According to rSCAN, rhombohedral MoNiSi$_{4}$ (space group #166) (at 2.5 GPa) (remark: doubtful) has a mean density of states in a window of roughly ±0.2 eV centred on E$_{F}$ of 0.206 states/eV per atom.